First-principles data

With r²SCAN+rVV10, we obtain for monoclinic Pt$_{3}$Si(10$\bar{1}$) deposited on cubic lanthanum oxide (110) (remark: this method failed a lab check: work of separation) a W$_{sep}$ of 1.81 J/m^2.
Calculations on cubic gold(100) deposited on monoclinic CuNbO$_{3}$(110) with r²SCAN+rVV10 (remark: this method failed a lab check: work of separation) yield a W$_{sep}$ of 0.976 J/m^2.